Task: estimate the HSE result for rock-salt yttrium nitride (Fm$\bar{3}$m) (+2.4% [001]/[110] shear strain).
Answer: calculated band gap 1.02 eV
Experimentally, unstrained YN (Fm-3m) has a band gap of 1.5 eV.

Q: What does evGW0@r2SCAN give for potassium fluoroselenite (P2$_1$/m) (-0.8% uniaxial strain parallel to [100])?
A: The calculated band gap is 7.52 eV.

Task: estimate the HSE result for MgScCu (P$\bar{6}$2m).
Answer: calculated band gap 0.00 eV

Task: estimate the vdW-DF2 result for MgZr$_4$Zn (P4/mmm) (remark: doubtful: it relaxed to a cell whose proportions differ from the given one's by over 8%).
Answer: calculated band gap 0.00 eV

Task: estimate the DFT-LDA result for V$_2$Mn (I4/mmm) (-1% biaxial strain parallel to (110)).
Answer: calculated band gap 0.00 eV

Task: estimate the HISS result for Pb$_4$Ge$_3$Si$_3$ (Imm2) (in the Sn$_4$Ge$_3$Si$_3$ lattice).
Answer: calculated band gap 0.00 eV

Task: estimate the r2SCAN+D3(BJ)-ATM result for BaSr$_2$Mg$_2$O$_5$ (C2/m).
Answer: calculated band gap 3.60 eV

Task: estimate the rev-vdW-DF2 result for Zr$_2$ZnAl (I4/mmm).
Answer: calculated band gap 0.00 eV

Q: What does HSE give for zircon-type LuVO4 (I41/amd)?
A: The calculated band gap is 4.44 eV.
In the lab, it shows a band gap of 3.8 eV (single crystal).

Task: estimate the HSE result for AuCd (R$\bar{3}$m).
Answer: calculated band gap 0.00 eV

Task: estimate the HSE result for trigonal magnesium antimonide (+1.5% uniaxial strain parallel to [0001]).
Answer: calculated band gap 0.64 eV
Experiment gives unstrained Mg3Sb2 (hexagonal, P-3m1) a band gap of 0.82 eV.

Q: What does r²SCAN give for GeSi$_7$ (P$\bar{4}$3m) (-1.2% uniaxial strain parallel to [111])?
A: The calculated band gap is 0.47 eV.

Q: What does GGA-PBEsol give for MgCdO$_2$ (Pmmn)?
A: The calculated band gap is 1.04 eV.

Q: What does rVV10 give for Sb4S2Te3Se (Pm)?
A: The calculated band gap is 0.20 eV.

Q: What does HSEsol give for BaAuSn (P6$_3$/mmc)?
A: The calculated band gap is 0.00 eV.

Task: estimate the B3PW91 result for Y$_2$PdZnO$_6$ (R$\bar{3}$).
Answer: calculated band gap 3.63 eV